Calculated properties

Fe3 Sb1 (Pm3̄m)
functional: DFT-PBEsol
wavenumber of the lowest-lying optical phonon at the Brillouin zone centre (negative if imaginary): 117.2 cm^-1

Mo4S3Se4Te (Cm)
functional: PET-MAD-S 1.6+D3(BJ) (machine-learned potential)
Hill shear modulus: 29.38 GPa
aggregate Young's modulus Y (VRH): 71.65 GPa
VRH Poisson's ratio: 0.220